At the binary-encounter-Bethe (BEB) theory on G0W0 levels//ωB97X-D3(BJ) level, gaseous SiH2(nBu) (name: butyldihydridosilicon) (remark: not checked against measurements) shows a total EI cross section (70 eV) of 16.3 Å², a total EI cross section (100 eV) of 15.5 Å², a total EI cross section (200 eV) of 11.9 Å², a total EI cross section (500 eV) of 6.80 Å² and a total EI cross section (1000 eV) of 4.07 Å². According to binary-encounter-Bethe (BEB) theory on Hartree-Fock orbitals with an ωB97M-V threshold, gaseous BMe2(NC4H8) (name: dimethyl(pyrrolidino)borane) (remark: not checked against measurements) has a total EI cross section (70 eV) of 19.5 Å², a total EI cross section (100 eV) of 19.1 Å², a total EI cross section (200 eV) of 15.2 Å², a total EI cross section (500 eV) of 8.88 Å² and a total EI cross section (1000 eV) of 5.38 Å².